Relaxed structures from a DFT study of B on N's site at the coherent twin boundary through the cations on (111) in HfN (Fm-3m)

They can include metastable forms and reference structures, such as a clean host or a free molecule. Learned potentials proposed many of the starting structures, and made any amorphous part.

A guest at one site (BHf126N125), relaxed in r2SCAN:
252
Lattice="9.6 0 0 -4.8 8.3139 0 0 0 36.7369" pbc="T T T"
Hf 1.591 0.919 1.241
Hf 8.009 0.919 1.241
Hf 0 3.681 1.248
Hf -1.612 6.473 1.248
Hf 1.612 6.473 1.248
Hf 4.8 6.477 1.241
Hf 4.8 0.939 1.269
Hf 3.213 3.688 1.269
Hf 6.387 3.688 1.269
N -1.589 4.625 2.537
N 1.589 4.625 2.537
N 0 7.378 2.537
N 3.201 1.848 2.559
N 6.399 1.848 2.559
N 0 1.864 2.583
N 4.8 4.617 2.559
N -3.186 7.382 2.583
N 3.186 7.382 2.583
Hf 0 0 3.838
Hf 3.223 0.01 3.857
Hf 6.377 0.01 3.857
Hf 1.62 2.786 3.857
Hf 4.8 2.771 3.882
Hf 7.98 2.786 3.857
Hf 0 5.543 3.87
Hf 3.197 5.518 3.857
Hf 6.403 5.518 3.857
N 1.587 0.916 5.184
N 4.8 0.918 5.203
N 8.013 0.916 5.184
N 0 3.676 5.182
N 3.195 3.698 5.203
N 6.405 3.698 5.203
N -1.616 6.476 5.182
N 1.616 6.476 5.182
N 4.8 6.482 5.184
Hf 0 1.856 6.494
Hf 3.205 1.85 6.475
Hf 6.395 1.85 6.475
Hf -1.595 4.622 6.48
Hf 1.595 4.622 6.48
Hf 4.8 4.613 6.475
Hf -3.193 7.386 6.494
Hf 0 7.384 6.48
Hf 3.193 7.386 6.494
N 0 0 7.731
N 3.202 0.002 7.739
N 6.398 0.002 7.739
N 1.603 2.772 7.739
N 4.8 2.771 7.744
N 7.997 2.772 7.739
N 0 5.543 7.746
N 3.201 5.539 7.739
N 6.399 5.539 7.739
Hf 1.6 0.924 9.129
Hf 4.8 0.924 9.129
Hf 8 0.924 9.129
Hf 0 3.694 9.129
Hf 3.2 3.695 9.129
Hf 6.4 3.695 9.129
Hf -1.601 6.467 9.129
Hf 1.601 6.467 9.129
Hf 4.8 6.466 9.129
N 0 0 10.516
N -1.598 2.772 10.518
N 1.598 2.772 10.518
N 4.8 2.771 10.518
N -3.199 5.544 10.518
N 0 5.543 10.519
N 3.199 5.544 10.518
N -1.601 8.312 10.518
N 1.601 8.312 10.518
Hf 0 1.848 11.78
Hf 3.2 1.847 11.777
Hf 6.4 1.847 11.777
Hf -1.6 4.619 11.78
Hf 1.6 4.619 11.78
Hf 4.8 4.619 11.777
Hf -3.2 7.39 11.78
Hf 0 7.391 11.78
Hf 3.2 7.39 11.78
N 1.601 0.925 13.068
N 4.8 0.925 13.069
N 7.999 0.925 13.068
N 0 3.696 13.069
N 3.201 3.695 13.069
N 6.399 3.695 13.069
N -1.599 6.466 13.069
N 1.599 6.466 13.069
N 4.8 6.465 13.068
Hf 0 0 14.396
Hf 3.199 0 14.397
Hf 6.401 0 14.397
Hf -1.6 2.771 14.397
Hf 1.6 2.771 14.397
Hf 4.8 2.771 14.397
Hf -3.201 5.543 14.397
Hf 0 5.543 14.399
Hf 3.201 5.543 14.397
N 0 1.847 15.703
N 3.2 1.848 15.702
N 6.4 1.848 15.702
N -1.601 4.618 15.702
N 1.601 4.618 15.702
N 4.8 4.619 15.702
N -3.2 7.39 15.703
N 0 7.391 15.702
N 3.2 7.39 15.703
Hf 1.6 0.924 16.998
Hf 4.8 0.923 16.997
Hf 8 0.924 16.998
Hf 0 3.696 16.997
Hf 3.199 3.695 16.997
Hf 6.401 3.695 16.997
Hf -1.599 6.466 16.997
Hf 1.599 6.466 16.997
Hf 4.8 6.467 16.998
N 0 0 18.305
N 3.2 0 18.305
N 6.4 0 18.305
N -1.6 2.771 18.305
N 1.6 2.771 18.305
N 4.8 2.771 18.304
N -3.2 5.542 18.305
N 0 5.543 18.307
N 3.2 5.542 18.305
Hf 0 1.847 19.613
Hf 3.201 1.848 19.613
Hf 6.399 1.848 19.613
Hf -1.601 4.619 19.614
Hf 1.601 4.619 19.614
Hf 4.8 4.618 19.613
Hf -3.2 7.39 19.613
Hf 0 7.391 19.614
Hf 3.2 7.39 19.613
N 1.6 0.924 20.908
N 4.8 0.923 20.909
N 8 0.924 20.908
N 0 3.695 20.909
N 3.199 3.695 20.909
N 6.401 3.695 20.909
N -1.6 6.466 20.909
N 1.6 6.466 20.909
N 4.8 6.467 20.908
Hf 0 0 22.215
Hf 3.199 0 22.213
Hf 6.401 0 22.213
Hf -1.599 2.771 22.213
Hf 1.599 2.771 22.213
Hf 4.8 2.771 22.212
Hf -3.2 5.543 22.213
Hf 0 5.543 22.214
Hf 3.2 5.543 22.213
N 0 1.849 23.543
N 3.201 1.848 23.542
N 6.399 1.848 23.542
N -1.599 4.619 23.542
N 1.599 4.619 23.542
N 4.8 4.618 23.542
N -3.199 7.389 23.543
N 0 7.389 23.542
N 3.199 7.389 23.543
Hf 1.6 0.924 24.831
Hf 4.8 0.923 24.831
Hf 8 0.924 24.831
Hf 0 3.695 24.834
Hf 3.2 3.695 24.831
Hf 6.401 3.695 24.831
Hf -1.6 6.466 24.834
Hf 1.6 6.466 24.834
Hf 4.8 6.466 24.831
N 0 0 26.095
N 3.199 0.002 26.093
N 6.401 0.002 26.093
N 1.601 2.77 26.093
N 4.8 2.771 26.092
N 7.999 2.77 26.093
N 0 5.543 26.093
N 3.202 5.542 26.093
N 6.398 5.542 26.093
Hf 0 1.848 27.482
Hf 3.199 1.847 27.482
Hf 6.401 1.847 27.482
Hf -1.6 4.619 27.481
Hf 1.6 4.619 27.481
Hf 4.8 4.619 27.482
Hf -3.2 7.39 27.482
Hf 0 7.39 27.481
Hf 3.2 7.39 27.482
N 0 0 28.88
N -1.599 2.775 28.872
N 1.599 2.775 28.872
N 4.8 2.771 28.865
N -3.197 5.542 28.872
N 0 5.543 28.867
N 3.197 5.542 28.872
N -1.598 8.312 28.872
N 1.598 8.312 28.872
Hf 1.607 0.928 30.117
Hf 4.8 0.93 30.131
Hf 7.993 0.928 30.117
Hf 0 3.701 30.136
Hf 3.205 3.692 30.131
Hf 6.395 3.692 30.131
Hf -1.595 6.464 30.136
Hf 1.595 6.464 30.136
Hf 4.8 6.458 30.117
N 0 1.832 31.427
N 3.184 1.838 31.429
N 6.416 1.838 31.429
N -1.605 4.616 31.408
N 1.605 4.616 31.408
N 4.8 4.638 31.429
N -3.213 7.398 31.427
N 0 7.396 31.408
N 3.213 7.398 31.427
Hf 4.8 2.771 32.741
Hf 0 5.543 32.729
Hf 0 0 32.773
Hf -1.603 2.796 32.754
Hf 1.603 2.796 32.754
Hf -3.18 5.528 32.754
Hf 3.18 5.528 32.754
Hf -1.577 8.304 32.754
Hf 1.577 8.304 32.754
N 1.614 0.932 34.027
N 7.986 0.932 34.027
N 4.8 6.45 34.027
N 4.8 0.936 34.074
N 0 3.696 34.052
N 3.211 3.689 34.074
N 6.389 3.689 34.074
N -1.599 6.466 34.052
N 1.599 6.466 34.052
Hf -1.587 4.626 35.342
Hf 1.587 4.626 35.342
Hf 0 7.375 35.342
Hf 0 1.837 35.37
Hf 3.188 1.841 35.363
Hf 6.412 1.841 35.363
Hf 4.8 4.633 35.363
Hf -3.209 7.395 35.37
Hf 3.209 7.395 35.37
B 0 0 36.674
N 3.239 0 36.674
N 6.361 0 36.674
N -1.619 2.805 36.674
N 1.619 2.805 36.674
N 4.8 2.771 36.661
N -3.181 5.509 36.674
N 0 5.543 36.687
N 3.181 5.509 36.674
